Simulation summary

According to GGA-PBEsol, a Te_Br center in tetragonal Ba2 Br1 F2 I1 (P4mm, #99) (1/4 substitution) has a theoretical widest band gap in the vicinity of the Fermi level of 2.982 eV and a theoretical energy gap between occupied and unoccupied states of 0.095 eV.

According to HSE06 hybrid DFT, a (010)-oriented surface of monoclinic Ca2 Ru1 Si2 (C2/m, #12) (film thickness 8.5 Å) has a DOS within ~0.2 eV of EF of 0.262 states/eV per atom.